1. HfO2:Yb (6.25 cat%) in the monoclinic P21/c phase with compensating V_O on 1.56% of sites, zero stress, one Hf30Yb2O63 special quasirandom structure (SQS): DFT (LDA) direction-averaged clamped-strain static permittivity 17.1, lowest principal clamped static permittivity ε^S 14.2, intermediate principal component of the static permittivity tensor (clamped) 17.8, largest principal static relative permittivity ε^S 19.4
2. La,Sc-codoped polar orthorhombic (Pca2_1) HfO2 with La on 6.25% and Sc on 6.25% of the cation sites and compensating vacancies on 3.12% of the O sites, zero stress, one Hf28La2Sc2O62 special quasirandom structure (SQS): DFT (LDA) direction-averaged clamped-strain static permittivity 22.1, clamped static relative permittivity along a (long axis) 20.0, κ along b (static, fixed strain) 22.7, static relative permittivity εr along the polar c-axis at constant strain 23.7
3. lanthanum- and fluorine-doped tetragonal HfO2 (space group P42/nmc) with La on 6.25% of the cation sites and F on 3.12% of the anion sites, zero stress, one Hf30La2O62F2 special quasirandom structure (SQS): r²SCAN+rVV10 (remark: this method missed its lab check; the tetragonal cell is distorted, and is tetragonal only on average; linear only in small fields; functionals disagree widely) direction-averaged clamped-strain static permittivity 51.5, lowest principal clamped static permittivity ε^S 20.4, intermediate principal component of the static permittivity tensor (clamped) 57.6, largest principal static relative permittivity ε^S 76.6
4. polar orthorhombic (Pca21) Hf0.5Zr0.5O2 with uncompensated vacancies on 6.25% of the O sites, stress-free, one quasi-random Hf16Zr16O60 cell: DFT (LDA) (remark: not checked against measurements) direction-averaged clamped-strain static permittivity 22.9, mean optical dielectric constant 6.41, clamped static relative permittivity along a (long axis) 20.9, κ along b (static, fixed strain) 24.9, static relative permittivity εr along the polar c-axis at constant strain 22.8
5. m-phase Hf0.25Zr0.75O2 (P21/c) with a cerium content of 6.25% of all cations, zero stress, one Zr23Hf7Ce2O64 special quasirandom structure (SQS): DFT-HSE06 direction-averaged clamped-strain static permittivity 19.5, lowest principal clamped static permittivity ε^S 16.6, intermediate principal component of the static permittivity tensor (clamped) 20.1, largest principal static relative permittivity ε^S 21.8
6. Hf0.5Zr0.5O2:Dy (18.8 cat%) in the monoclinic P21/c phase with compensating V_O on 4.69% of sites, zero stress, one Hf13Zr13Dy6O61 special quasirandom structure (SQS): DFT-r2SCAN direction-averaged clamped-strain static permittivity 18.2, lowest principal clamped static permittivity ε^S 16.0, intermediate principal component of the static permittivity tensor (clamped) 18.7, largest principal static relative permittivity ε^S 19.7
7. rutile phase of TiO2, (110) film at +0.5% biaxial strain, space group Ima2, the ideal rutile cell's axes a ≤ b, single domain at 0 K and fixed strain: DFT-PBEsol (remark: the same calculation in r2SCAN+rVV10 missed its lab check; undoped rutile TiO2 comes out much too soft) Tr(ε_static)/3 540, static out-of-plane permittivity 288, εs along a 254, static dielectric constant along b 254, static relative permittivity along the c axis 1120
8. monoclinic (P21/c) HfO2 with Ce on 6.25% of the cation sites, clamped to the polar phase's (001) plane at +2% biaxial strain, in its own lowest orientation, one quasi-random Hf30Ce2O64 cell: r²SCAN+rVV10 (remark: not checked against measurements) direction-averaged clamped-strain static permittivity 18.2, clamped out-of-plane static permittivity, with the long and twofold axes both in the film plane 20.7, mean optical dielectric constant 4.68, lowest principal clamped static permittivity ε^S 15.4, intermediate principal component of the static permittivity tensor (clamped) 18.4, largest principal static relative permittivity ε^S 20.7